Simulation summary

Formula & Symmetry & Case & Theory & Remark & Result & lab value \\
\hline
AlB2-type BaGa$_2$ & - & - & r2SCAN+SOC & - & density of states within about 0.2 eV of the Fermi energy 0.566 states/eV per atom & - \\
In2 S1 Sn1 Te2 & P3m1, No. 156 & - & PBEsol & - & density of states within about 0.2 eV of the Fermi energy 0.474 states/eV per atom & - \\
MnTe$_2$ (manganese ditelluride) & P$\bar{3}$m1, No. 164 & - & SCAN+rVV10 & - & density of states within about 0.2 eV of the Fermi energy 0.363 states/eV per atom; average electron speed at the Fermi level 6.899 10⁵ m/s; near-E$_F$ spin polarization 71.09 %; largest atomic spin magnetic moment 3.751 μ_B; E − E(R$\bar{3}$m) -6.44 meV atom⁻¹ & MnTe2 (cubic, Pa-3): ordered moment 5 μB (for Mn, 4.2 K) \\
Al3 Ni1 Zr2 & R$\bar{3}$m, No. 166 & constrained to the Zr$_2$Fe$_3$Ni lattice & PBEsol & - & density of states within about 0.2 eV of the Fermi energy 0.898 states/eV per atom & - \\
rock-salt niobium carbide & Fm$\bar{3}$m, No. 225 & +2.25% shear, axes [110] and [001] & WC & doubtful: the differences between the cells may be largely numerical noise or rounding & density of states within about 0.2 eV of the Fermi energy 0.361 states/eV per atom; average electron speed at the Fermi level 8.074 10⁵ m/s & - \\
In1 Mn4 Zr1 & F$\bar{4}$3m, No. 216 & collinear uudd ordering & TASK & - & density of states within about 0.2 eV of the Fermi energy 0.842 states/eV per atom; largest atomic spin magnetic moment 2.985 μ_B & - \\
A15 Nb$_3$Pt & - & -2% (110) biaxial strain & r2SCAN & - & density of states within about 0.2 eV of the Fermi energy 1.210 states/eV per atom; strain energy 14.79 meV atom⁻¹; mean in-plane stress (negative in compression) -7.188 GPa & - \\
Mo1 Ni1 V2 & P4/mmm, No. 123 & P = 1.5 GPa & WC & - & density of states within about 0.2 eV of the Fermi energy 1.276 states/eV per atom & - \\
As1 K1 Rb2 & P6$_3$/mmc, No. 194 & -0.5% (0001) biaxial strain & PBEsol & - & density of states within about 0.2 eV of the Fermi energy 0.551 states/eV per atom; strain energy 0.224 meV atom⁻¹; mean in-plane stress (negative in compression) -0.161 GPa & - \\
TiTe$_2$ (titanium ditelluride) & P6$_3$mc, No. 186 & - & LDA+SOC & - & density of states within about 0.2 eV of the Fermi energy 0.553 states/eV per atom & - \\
VTe2 & P63mc & - & LDA & - & density of states within about 0.2 eV of the Fermi energy 0.830 states/eV per atom; near-E$_F$ spin polarization 41.45 %; largest atomic spin magnetic moment 1.204 μ_B & - \\
Co1 Mn1 Ni2 Pd2 & P2/m, No. 10 & ε_[010] = -0.75%, uniaxial & HISS & doubtful: the cell isn't fully relaxed & density of states within about 0.2 eV of the Fermi energy 0.302 states/eV per atom; near-E$_F$ spin polarization -37.88 %; largest atomic spin magnetic moment 4.261 μ_B; strain energy -1.992 meV atom⁻¹; uniaxial tensile stress (negative in compression) -1.027 GPa & - \\
Ge3 Si1 Sn4 & R3m, No. 160 & - & HSE06 & - & density of states within about 0.2 eV of the Fermi energy 0.050 states/eV per atom & - \\
TiIr & P4/mmm & +1.8% shear strain between [001] and [100] & HSE06 & - & density of states within about 0.2 eV of the Fermi energy 0.583 states/eV per atom; average electron speed at the Fermi level 5.769 10⁵ m/s; strain energy 1.066 meV atom⁻¹; shearing stress (τ) 1.403 GPa & - \\
NbZrN2 & P-6m2 & - & r2SCAN & - & density of states within about 0.2 eV of the Fermi energy 0.375 states/eV per atom & - \\
Cu3Au-type PdCu$_3$ & - & ε_[110] = -0.75%, uniaxial & r2SCAN+rVV10 & doubtful: the k-mesh, or the interpolation on it, may be too coarse & density of states within about 0.2 eV of the Fermi energy 0.362 states/eV per atom; average electron speed at the Fermi level 7.274 10⁵ m/s & - \\
Ir1 Pd1 & I4$_1$/amd, No. 141 & - & HISS & - & density of states within about 0.2 eV of the Fermi energy 0.711 states/eV per atom; average electron speed at the Fermi level 5.593 10⁵ m/s & - \\
Al1 Ge3 Ni4 Y2 & P$\bar{4}$m2, No. 115 & ε_[100] = -3%, uniaxial & HSE06 & - & density of states within about 0.2 eV of the Fermi energy 0.444 states/eV per atom; strain energy 3.572 meV atom⁻¹; uniaxial tensile stress (negative in compression) -3.105 GPa & - \\
Ca2RuZnO6 & I4/m & - & PBEsol & - & density of states within about 0.2 eV of the Fermi energy 0.380 states/eV per atom; near-E$_F$ spin polarization 93.99 %; largest atomic spin magnetic moment 1.079 μ_B & - \\
Ir3 P2 & P$\bar{4}$m2, No. 115 & - & HSEsol+SOC & - & density of states within about 0.2 eV of the Fermi energy 0.463 states/eV per atom & - \\
CuCo3Al2 & P4/mmm & - & BLYP & - & density of states within about 0.2 eV of the Fermi energy 0.896 states/eV per atom; near-E$_F$ spin polarization -59.26 %; largest atomic spin magnetic moment 0.531 μ_B & - \\
L1₁-ordered PtCu & - & ε_[11$\bar{2}$0] = -0.5%, uniaxial & r2SCAN & - & density of states within about 0.2 eV of the Fermi energy 0.388 states/eV per atom; average electron speed at the Fermi level 8.065 10⁵ m/s; strain energy 0.320 meV atom⁻¹; uniaxial tensile stress (negative in compression) -1.361 GPa & - \\
TaRhAl5 & P4/mmm & - & WC & - & density of states within about 0.2 eV of the Fermi energy 0.465 states/eV per atom & - \\
Mn2SnGe & I4mm & +3% biaxial strain in the (001) plane & HSE06 & - & density of states within about 0.2 eV of the Fermi energy 0.204 states/eV per atom; average electron speed at the Fermi level 2.184 10⁵ m/s; strain energy 17.65 meV atom⁻¹; mean in-plane stress (negative in compression) 6.289 GPa & - \\
WNb2Mo4 & R3m & - & r2SCAN+SOC & - & density of states within about 0.2 eV of the Fermi energy 0.762 states/eV per atom & - \\
C2 Nb1 Ta1 & P$\bar{6}$m2, No. 187 & P = 5 GPa & WC & - & density of states within about 0.2 eV of the Fermi energy 0.400 states/eV per atom; average electron speed at the Fermi level 4.443 10⁵ m/s & - \\
Fe2CoPd & P-6m2 & on the lattice of Fe2CoNi & PBEsol & - & density of states within about 0.2 eV of the Fermi energy 1.474 states/eV per atom; average electron speed at the Fermi level 2.357 10⁵ m/s; near-E$_F$ spin polarization 19.37 %; largest atomic spin magnetic moment 2.195 μ_B & - \\
Pb1 S4 Sn1 Zn2 & Pmmm, No. 47 & constrained to the PbCd$_2$SnS$_4$ lattice & optPBE-vdW & - & density of states within about 0.2 eV of the Fermi energy 0.222 states/eV per atom & - \\
Ni7 Pt1 & P$\bar{6}$m2, No. 187 & constrained to the CoNi$_7$ lattice & HSE06 & - & density of states within about 0.2 eV of the Fermi energy 0.428 states/eV per atom; near-E$_F$ spin polarization -50.87 %; largest atomic spin magnetic moment 0.884 μ_B & - \\
Fe2Si & P-3m1 & +0.8% uniaxial strain along [0001] & OFR2 & - & density of states within about 0.2 eV of the Fermi energy 0.479 states/eV per atom; near-E$_F$ spin polarization 74.10 %; largest atomic spin magnetic moment 2.581 μ_B & - \\
Bi1 Sb1 Te3 & C2/m, No. 12 & - & rev-vdW-DF2 & - & density of states within about 0.2 eV of the Fermi energy 0.039 states/eV per atom & - \\
Ni1 Pd1 Pt1 Si2 & Pmc2$_1$, No. 26 & ε$_{biax}$ = +2.4% in the (100) plane, all other strains zero & r2SCAN & - & density of states within about 0.2 eV of the Fermi energy 0.165 states/eV per atom; strain energy 17.30 meV atom⁻¹; mean in-plane stress (negative in compression) 7.997 GPa & - \\